- HfO2 (polar orthorhombic Pca2₁) doped with Er on 6.25% of the cation sublattice and charge-balanced by vacancies on 1.56% of O sites, (111)-oriented film at +2% biaxial strain, single Hf30Er2O63 special quasirandom structure: r2SCAN+rVV10 volume per cation site 34.22 Å³, mean polar displacement of the anions from their fluorite sites 0.250 Å, mean in-plane stress (positive if tensile) 6.7 GPa
- CHCHO adsorbed on W(110): rev-vdW-DF2 net Bader charge on the adsorbate -1.51 e, work function change on adsorption (one adsorbate per 1.14 nm²) -0.29 eV, highest harmonic wavenumber of the adsorbate 3012 cm-1
- Cu [Fm-3m], hydrostatic tensile loading: r2SCAN shortest Cu-Cu distance (among the unstrained crystal's neighbours, at the highest stress) 2.88 Å, longest Cu-Cu distance (among the unstrained crystal's neighbours, at the highest stress) 2.88 Å
- initially bare diamond(100), with symmetric dimers (2×1), after adsorbing 15.8 F per nm², removal of one surface atom as CF(g), 1.01 nm² cell: RPBE//r2SCAN+rVV10 (remark: not checked against measurements; an upper bound; r2SCAN+rVV10's magnetism here may be an artefact) removal energy (at the easiest site found, with any ligands taken from the surface) 7.43 eV
- gas-phase abstraction reaction of CoCl2 with SiH3 to give CoCl and SiH3Cl: CCSD(T)//ωB97X-D3(BJ) (remark: the same calculation in ωB97M-V missed its lab check on transition metals' reaction enthalpies; a large T1 diagnostic) reaction enthalpy at 298 K -35.1 kJ/mol
- the third transition state in the aqueous cleavage of the Si-N bond of Si(NH2)2F-NHSiH3 (a cluster model of silicon nitride) by F⁻, 6 further explicit waters, etchant at 1 mol/L, associative path; at this point: H transfer: B3LYP-D4/C-PCM Si-N distance (bond to the leaving group) 1.771 Å, magnitude of the imaginary frequency 174 cm-1
- hexagonal close-packed Pb, crystal structure from r2SCAN: HSE06 product ρλ of resistivity and mean free path (constant mean free path, along a) 8.96 ×10⁻¹⁶ Ω m², product ρλ of resistivity and mean free path (constant mean free path, along c) 7.85 ×10⁻¹⁶ Ω m², product ρλ of resistivity and mean free path (constant mean free path, from the conductivity's mean over directions) 8.55 ×10⁻¹⁶ Ω m²
- Si(001)-(2×1):H surface with SB steps of the nonrebonded type, bare only at the reaction site, reaction SiH3Cl(g) → SiH3* + Cl* (dissociative adsorption) at two neighbouring atoms of a step's edge (bare Si and bare Si), lateral cell area of 4.73 nm²: rev-vdW-DF2//r2SCAN+rVV10 (remark: not checked against measurements) adsorption energy before reaction (negative if bound) -0.30 eV, reaction energy (from the separated reactants to the product) -2.34 eV
- α-Ga2O3 [R-3c], Nb on Ga's site: DD-RSH-CAM zero phonon line (hole capture at charge +1) 4.49 eV, relaxation energy (hole capture at charge +1) 1.21 eV, mean phonon energy (hole capture at charge +1) 79 meV, lower bound on the Huang Rhys factor (hole capture at charge +1) 15.3, classical barrier to nonradiative capture (hole capture at charge +1) 2.23 eV, emission peak if radiative (hole capture at charge +1) 3.28 eV
- substitutional F at the Ru site 4.3 Å below the Al-terminated RuAl(100) surface, F relaxes off the site: RPBE on rescaled rev-vdW-DF2 geometries (remark: the same calculation in rev-vdW-DF2 missed its lab check on pure metals) substitution energy (F taken from gaseous HF minus ½ H2, Ru returned to solid Ru) 2.51 eV
- MeCpH adsorbed on Rh(211), MeCpH: 1-methylcyclopentadiene: r2SCAN+rVV10//rev-vdW-DF2 (remark: the same calculation in rev-vdW-DF2 missed its lab check; the slab's lower magnetic state isn't used) adsorption energy (negative if bound) -3.26 eV, formation energy (against CH4(g) and H2(g)) 4.05 eV
- Ru(0001) surface covered by disordered RuO2 with 3.8 OH/nm² (Ru native-oxide model), reaction MoCl5 → MoCl4* + Cl* at a full inhibitor layer of bis(dimethylamino)dimethylsilane (bound by SiMe2(NMe2)2 + H* → SiC4H12N* + C2H7N; 1.9 per nm²), 1.57 nm² surface unit cell, gas-phase pressure of 10 Pa: transition-state theory on rev-vdW-DF2//r2SCAN+rVV10 (remark: not checked against measurements; from a constrained structure, not a true saddle; its electronic state is in doubt; one patch of a glass that a learned potential made; other bonds change too; with estimated vibrations) log10 of the reverse rate constant in s⁻¹ (400 °C) 10.3